First-principles data

Sc2Ir6B (Fm-3m, cubic), substitutional Nb impurity at the Sc site (NbSc), 1 of 8 replaced / N12 / substitution energy 0.1 eV